First-principles data

Q: What does r2SCAN+rVV10 give for single W atom on freestanding graphene with an alternating N/O-substituted divacancy of 4 rim atoms (at the saddle point for penetration through the sheet)?
A: The distance of the atom from the monolayer mid-plane is 0.21 Å, the Bader partial charge of tungsten is 1.81 e, the distance of closest approach between W and O atoms is 1.81 Å, the distance of closest approach between W and N atoms is 1.99 Å, the distance of closest approach between W and C atoms is 2.21 Å and the sheet deformation energy is 5.68 eV.

Task: estimate the rev-vdW-DF2//r2SCAN+rVV10 result for the reaction MoCl5 → MoCl4* + Cl* at a full inhibitor layer of butanethiol (bound by BuSH + OH* → C4H9S* + H2O; 3.0 per nm²), less one molecule per cell, on hydroxylated m-ZrO₂(1̄11), bridging OH coverage 4.5 nm⁻² (1.33 nm² supercell) (remark: not checked against measurements; from a constrained structure, not a true saddle; the true top may be higher).
Answer: apparent activation energy relative to the separated reactants -0.97 eV, surface reaction barrier starting from the adsorbed state 1.08 eV and increase in TS energy caused by the inhibitor, relative to the uninhibited surface, each at its best site 1.51 eV